{"formula": "hexagonal Ti", "sg": "P63/mmc", "case": "Ru replacing Ti at the I2 fault, (0001) plane,", "xc": "PBEsol on r2SCAN geometries", "remark": "not checked against measurements; a lower structure may be missing", "segregation energy at the site closest to the fault plane (negative = bound) [eV]": 0.027, "segregation energy at the lowest-energy site near the fault (negative = bound) [eV]": -0.170}
{"formula": "elementary step *NO → *N + *O on Ir(100)", "xc": "harmonic transition-state theory on optB88-vdW//rev-vdW-DF2", "remark": "the same calculation in rev-vdW-DF2 missed its lab check on barriers", "log10 of the forward rate coefficient in s⁻¹ at 200 °C": 10.0, "log10 of the forward rate coefficient in s⁻¹ at 300 °C": 10.4, "log10 of the forward rate coefficient in s⁻¹ at 400 °C": 10.7, "300 °C reverse rate constant per site at unit coverages, log10(k/s⁻¹)": 4.2}
{"formula": "the reaction SiH3Cl* → SiH2Cl* + H* on Ru/Si-terminated CsCl-type RuSi(110) precovered with 14.4 Si per nm²", "case": "0.97 nm² cell", "xc": "optB88-vdW//rev-vdW-DF2", "remark": "not checked against measurements; the surface itself rearranges", "ΔE of reaction with adsorbates at infinite separation [eV]": -0.55}
{"formula": "diamond (C)", "case": "Mg_C-Ge_C, charge -1, spin 1/2, about Cs symmetry, nucleus: C with 4 C at 1.51 to 1.55 Å, 4.37 Å from the atom with the most spin, mean of 2 alike", "xc": "DFT-HSE06", "¹³C isotropic hyperfine parameter a_iso [MHz]": 15.7, "anisotropic ¹³C HFC A_aniso (A∥ = A_iso + 2A_aniso) [MHz]": 1.21, "site spin magnetisation (Voronoi-cell integration) [electrons]": 0.013, "net s-electron spin within the atom's projector augmented-wave sphere [electrons]": 0.002, "site-projected net spin of p character (PAW sphere) [electrons]": 0.004}
{"formula": "an extra Sn atom in amorphous W36Si14N50", "case": "relaxed from the largest voids, mean over sites", "xc": "DFT-r2SCAN", "remark": "this method missed its lab check; a learned potential made the glass; other atoms move most in some hops; some hops don't start from their lowest state; single hops understate the barrier to diffusion", "lowest single-hop migration barrier [eV]": 2.36}
{"formula": "intermediate in the aqueous oxidation of the Si-Sb bond of Si(OH)3-SbH2 (a cluster model of antimony-doped silicon) by HO2⁻", "case": "3 further explicit waters, etchant at 1 mol/L, multistep oxidation; at this point: adduct", "xc": "B3LYP-D4/C-PCM", "d(Si–Sb) for the bond to the leaving group [Å]": 2.659}
{"formula": "tetragonal rutile SnO2", "case": "Sb_Sn-Al_Sn, charge +1, spin 1/2, about C1 symmetry, nucleus: Sn with 6 O at 2.03 to 2.22 Å, 2.22 Å from the atom with the most spin, the higher in isotropic coupling's size of 2 such", "xc": "r2SCAN on HSE06 geometries", "site spin magnetisation (Voronoi-cell integration) [electrons]": -0.007}
{"formula": "GaF3(01-12) (6-fold coordinated site)", "case": "reaction Ga* + 3 F* + Zn(C2H5)2(g) → Ga vacancy + GaF2(C2H5)(g) + ZnF(C2H5)(g) at a top Ga atom (originally bonded to 6 F), periodic surface cell, 2.01 nm² in area", "xc": "ωB97M-V//r2SCAN+rVV10", "remark": "r2SCAN+rVV10 missed its lab check on which materials etch", "energy of the overall reaction per atom removed [eV]": 3.66}
{"formula": "F on O's site in amorphous In-Zn oxide (In:Zn = 1:2)", "case": "at an O site originally bonded to Zn at 1.92 Å, Zn at 1.99 Å, Zn at 2.08 Å, In at 2.10 Å", "xc": "DFT-r2SCAN", "remark": "a learned potential made the glass; not checked against measurements; one site in one model", "Fermi level, counted upwards from the conduction band minimum, at which the ion takes two electrons and parts into a neutral O vacancy and a distant ion (charge +1) [eV]": 0.75}
{"formula": "non-crystalline In-Zn oxide of metal composition In:Zn = 2:1", "case": "O atom (bonded to 3 In and 1 Zn at 1.98 to 2.52 Å), melt-quench model no. 8, without defects", "xc": "HSE06 on r2SCAN geometries", "remark": "such values missed their lab check; a learned potential made the glass", "nuclear quadrupole coupling constant C_Q of ¹⁷O [MHz]": -3.21}
{"formula": "H-covered Si(001)-2×1", "case": "reaction CH3(g) + H* → CH4(g) (abstraction by a radical) at a surface Ge atom next to Ge, 2.36 nm² cell", "xc": "r2SCAN+rVV10", "remark": "this method missed its lab check on barriers", "ΔE‡ relative to the adsorbed reactants [eV]": 0.04, "ΔE‡ relative to separated reactants [eV]": -0.09, "back-reaction barrier from the surface-bound products [eV]": 1.48, "effective activation barrier E_eff (maximum height of any state above any preceding state, desorption included) [eV]": 0.11}
{"formula": "β-Si3N4 (0001) with surface densities of 6.0 nm⁻² for OH and 6.0 nm⁻² for NH", "case": "C atom (bonded to H, 2 C and Mg; one of 10 alike) of intact adsorbed MgCp2, surface coverage 0.67 nm⁻²", "xc": "r2SCAN on r2SCAN+rVV10 geometries", "remark": "the surface is metastable, as it has a lower form", "net Bader charge of the carbon atom in the ground state [e]": -0.15, "Bader charge of C with the core hole (hole charge included) [e]": -1.29, "adsorbate's uptake of Bader electrons in response to core ionisation (overstates the charge transfer)": 0.07, "range of initial-state C 1s core-level shifts among like atoms (max − min) [eV]": 0.67}
{"formula": "3C-SiC", "sg": "F-43m", "case": "B_Si-B_Si, 3C polytype, charge -1, Cs symmetry, local vibrational mode: the 3rd highest of 4, mostly of atoms other than the defect's B and B, in a phonon gap", "xc": "DFT-r2SCAN", "remark": "its lab check passed, but had no case like this", "vibrational frequency in the harmonic approximation [cm⁻¹]": 699, "harmonic wavenumber ω for the doubly ¹⁰B-substituted defect (¹¹B₂ → ¹⁰B₂) [cm⁻¹]": 701}
{"formula": "α-quartz SiO2", "case": "Zr_Si-S_O, total spin moment of 0 μB in the 0 charge state and 1 μB in the -1 charge state", "xc": "HISS", "remark": "this method missed its lab check", "E(1-/0) - E_VBM [eV]": 7.76, "E_CBM - E(1-/0) [eV]": 1.21}
{"formula": "F/AlN(0001) at θ = 0.75 F per surface Al", "case": "surface Al atom (bonded to F and 3 N; 1.8 Å below the adsorbate-free surface's top heavy atom; Al-F 1.66 Å, Al-N 1.88 to 1.91 Å) beside intact adsorbed Hf(NMe2)4, surface coverage 1.00 nm⁻²", "xc": "HSE06 ΔSCF on r2SCAN+rVV10 geometries", "remark": "its lab check passed, but had no case like this; the slab has an unscreened polarization field; partly dissociated, with a bond stretched by over 18%; the slab's own field lowers the top's lines by roughly 0.55 eV against the substrate's; its calibration, in a metal, may not carry over; a bond of the surface opens", "EB(Al 2p3/2) (adsorbate-free surface E_vac = 0, calibrated to one experimental line) [eV]": 79.67}
{"formula": "wurtzite ZnO", "sg": "P63mc", "case": "Ag on Zn's site next to Mg on Zn's site, charge +1, spin 1, about C1 symmetry, nucleus: Zn with 4 O at 1.95 to 2.03 Å, 3.31 Å from the atom with the most spin", "xc": "PBEsol on HSE06 geometries", "⁶⁷Zn quadrupolar coupling constant CQ [MHz]": 10.3, "site spin magnetisation (Voronoi-cell integration) [electrons]": 0.009}